Q: What does HSE06 give for Mg31Zn8RuO40 in P4/mmm?
A: The theoretical bandgap is 2.6 eV.

Q: What does r²SCAN give for In2Mo5O10 in P-1?
A: The volume is 12 Å3/atom.